{"compound": "HfZr3Au2", "space_group": "P4mm", "method": "GGA-PBEsol", "remark": "without LO-TO splitting", "ω_max(Γ) [1/cm]": 208}
{"compound": "ordered AlP0.8Sb0.2", "space_group": "R3m, #160", "system": "-0.5% equibiaxial strain in (0001)", "method": "GGA-PBEsol", "remark": "without LO-TO splitting", "ω_max(Γ) [1/cm]": 443}
{"compound": "Ga2AlPSb2", "space_group": "I-4m2, #119", "method": "GGA-PBEsol", "B0 [GPa]": 71}
{"compound": "Pt2Sn", "space_group": "I4/mmm, #139", "method": "TASK", "density of electronic states g(E) within roughly 0.2 eV on either side of the Fermi level [states/eV per atom]": 0.314, "Fermi velocity averaged over the Fermi surface [10⁵ m/s]": 11.56}
{"compound": "Ca6SeS4", "space_group": "C2/m", "method": "r²SCAN", "remark": "doubtful", "orientationally averaged effective hole mass (harmonic average) [m_0]": 1.857}
{"compound": "TiPd4", "space_group": "I4/m, #87", "method": "mBEEF", "remark": "doubtful: it includes the strain energy of another functional's geometry", "formation enthalpy [eV atom⁻¹]": -0.53}
{"compound": "LuNbO4", "space_group": "Cmcm", "method": "HSE", "calculated lowest direct band-gap energy E_dir [eV]": 5.839}
{"compound": "Sr4Al6O12Te sodalite", "method": "LC-ωPBE", "calculated band gap [eV]": 8.67}
{"compound": "MgAg2SiSe4", "space_group": "I-42m, #121", "method": "N12-SX", "calculated band gap [eV]": 1.89}
{"compound": "ZnAl2SnN4", "space_group": "Pm, #6", "method": "GGA-PBEsol", "remark": "without LO-TO splitting", "ω_max(Γ) [1/cm]": 722}
{"compound": "Sr6Ir3Zn2Cd", "space_group": "Cm, #8", "method": "LDA", "volume [Å³/atom]": 30.3}
{"compound": "MgInZr8Au2", "space_group": "I4/mmm", "method": "optB88-vdW", "remark": "doubtful: it includes the strain energy of another functional's geometry", "formation enthalpy [eV atom⁻¹]": -0.29}